Calculated properties

Crystal, Space group, Method, Calculated band gap Eg [eV]
Al2GaPd2, No. 12, HSE, 0.00
PbCaS2, No. 166, B1WC, 2.43